Calculations on a HfO2(100) (P42/nmc)/AlAsO4(01-12) (P3121) stack with r²SCAN+rVV10 yield a d_min (film–substrate) of 1.69 angstrom. Calculations on a CoSi2(111) (Fm-3m)/CaO(100) (Fm-3m) stack with r²SCAN+rVV10 yield a d_min (film–substrate) of 1.78 angstrom and an interface dipole of 3.43 eV. With r²SCAN+rVV10, we obtain for a TaSi2(0001) (P6422)/CaO(100) (Fm-3m) stack a d_min (film–substrate) of 2.06 angstrom and an interface dipole of 2.93 eV. Calculations on an Au(111) (Fm-3m)/SnS(100) (Pnma) stack with r²SCAN+rVV10 yield a d_min (film–substrate) of 2.70 angstrom and an interface dipole of 0.889 eV. With r²SCAN+rVV10, we obtain for a Ta2AlC(0001) (P63/mmc)/GaSb(110) (F-43m) stack a d_min (film–substrate) of 2.60 angstrom and an interface dipole of 0.987 eV. With r²SCAN+rVV10, we obtain for an Au(100) (Fm-3m)/Al2O3(100) (C2/m) stack a d_min (film–substrate) of 2.83 angstrom and an interface dipole of 0.953 eV. With r²SCAN+rVV10, we obtain for Fm-3m Pt(100) on F-43m ZnS(100), fit 2 a d_min (film–substrate) of 2.28 angstrom and an interface dipole of -0.545 eV. With r²SCAN+rVV10, we obtain for a V8N(100) (P42/mnm)/ZrO2(110) (Fm-3m) stack a d_min (film–substrate) of 1.95 angstrom and an interface dipole of 1.42 eV. With r²SCAN+rVV10, we obtain for a BaAg5(0001) (P6/mmm)/NaBr(100) (Fm-3m) stack a d_min (film–substrate) of 2.97 angstrom and an interface dipole of 0.933 eV. Calculations on a ThSe(100) (Fm-3m)/Cs2O(0001) (R-3m) stack with r²SCAN+rVV10 yield a d_min (film–substrate) of 3.68 angstrom and an interface dipole of 1.07 eV. Calculations on Fm-3m Al(100) on Fd-3m CoCr2O4(110) with r²SCAN+rVV10 yield a d_min (film–substrate) of 1.77 angstrom and an interface dipole of -0.00619 eV. With r²SCAN+rVV10, we obtain for Pbam Y4C5(010) on Fm-3m SrS(100) a d_min (film–substrate) of 2.61 angstrom and an interface dipole of 0.0774 eV. Calculations on a NiSi2(111) (Fm-3m)/ZnO(0001)A (P63mc) stack with r²SCAN+rVV10 yield a d_min (film–substrate) of 1.66 angstrom and an interface dipole of 1.17 eV. With r²SCAN+rVV10, we obtain for Pm-3m LuPd(111) on P63mc AlN(11-20), fit 2 a d_min (film–substrate) of 2.11 angstrom and an interface dipole of -0.0991 eV. Calculations on an Au(111) (Fm-3m)/Cs2PtCl6(111) (Fm-3m) stack, lattice match 2 with r²SCAN+rVV10 yield a d_min (film–substrate) of 3.07 angstrom and an interface dipole of 0.592 eV. Calculations on a TiIr3(100) (Pm-3m)/CaS(100) (Fm-3m) stack with r²SCAN+rVV10 yield a d_min (film–substrate) of 2.58 angstrom and an interface dipole of 2.57 eV. With r²SCAN+rVV10, we obtain for a NaI(110) (Fm-3m)/B4C(010) (Cm) stack a d_min (film–substrate) of 2.24 angstrom and an interface dipole of -0.561 eV. Calculations on C2/m Ni3Sn4(100) on Fm-3m CaS(100), fit 2 with r²SCAN+rVV10 yield a d_min (film–substrate) of 2.18 angstrom and an interface dipole of 1.09 eV. With r²SCAN+rVV10, we obtain for a C(0001) (P63/mmc)/MgCl2(0001) (P-3m1) stack a d_min (film–substrate) of 3.41 angstrom and an interface dipole of -0.0892 eV. With r²SCAN+rVV10, we obtain for a Be(0001) (P63/mmc)/MgAl2O4(100) (Fd-3m) stack a d_min (film–substrate) of 1.60 angstrom. With r²SCAN+rVV10, we obtain for an YSi2(10-10) (P6/mmm)/ZrO2(111) (P21/c) stack a d_min (film–substrate) of 1.71 angstrom and an interface dipole of 0.774 eV. Calculations on Fm-3m Au(111) on I-43m Pd16S7(110) with r²SCAN+rVV10 yield a d_min (film–substrate) of 2.58 angstrom. Calculations on a SrMg(100) (Pm-3m)/SrS(100) (Fm-3m) stack, lattice match 2 with r²SCAN+rVV10 yield a d_min (film–substrate) of 2.52 angstrom and an interface dipole of 1.41 eV. Calculations on an Au(111) (Fm-3m)/SrZnF4(101) (I41/a) stack with r²SCAN+rVV10 yield a d_min (film–substrate) of 2.43 angstrom and an interface dipole of -0.623 eV.